DFT results

Calculations on Li4Fe(As3O9)2·4H2O (P-1) with r²SCAN+U yield a rigidity modulus of 14 GPa and an elastic modulus (E) of 34 GPa. Calculations on Ag2Al2Te3S (C2, no. 5) with r²SCAN+rVV10 yield a rigidity modulus of 17 GPa and an elastic modulus (E) of 46 GPa. With r²SCAN+U, we obtain for CoRh2O4 (Fd-3m) a rigidity modulus of 61 GPa and an elastic modulus (E) of 167 GPa. With r²SCAN, we obtain for ZrNb2C3 (P-3m1) a rigidity modulus of 203 GPa and an elastic modulus (E) of 492 GPa. Calculations on Nd2Mg (Cmcm) with r²SCAN+rVV10 yield a rigidity modulus of 20 GPa and an elastic modulus (E) of 52 GPa. Calculations on La5Bi3 (P63/mcm, no. 193) with r²SCAN+rVV10 yield a rigidity modulus of 28 GPa and an elastic modulus (E) of 72 GPa. Calculations on MnGa2 (P4/mmm, no. 123) with r²SCAN yield a rigidity modulus of 63 GPa and an elastic modulus (E) of 151 GPa. Calculations on Pd5B2 (C2/c, no. 15) with r²SCAN yield a rigidity modulus of 55 GPa and an elastic modulus (E) of 151 GPa. Calculations on zinc-blende SnSi with r²SCAN yield a rigidity modulus of 42 GPa and an elastic modulus (E) of 103 GPa. With r²SCAN, we obtain for ZrNb4 (C2/m) a rigidity modulus of 15 GPa and an elastic modulus (E) of 44 GPa. With r²SCAN, we obtain for ZrReSi (P-62m, no. 189) a rigidity modulus of 139 GPa and an elastic modulus (E) of 345 GPa. With r²SCAN, we obtain for LaAgTl2 (I4/mmm) a rigidity modulus of 24 GPa and an elastic modulus (E) of 62 GPa.